Crystal & System & Method & Remark & ¹¹B Fermi contact term A_iso [MHz] & b(¹¹B) (A∥ = a + 2b) [MHz] \\
\hline
c-BN & defect pair of a N vacancy defect and a Si dopant on a B site, charge -1, spin 1/2, about C1 symmetry, nucleus: B with 3 N at 1.54 to 1.56 Å and 1 Si at 2.14 Å, with the most spin & hybrid DFT (HSE06) & in a test radical the isotropic part was over 25% off the all-electron value & 187 & 28.7 \\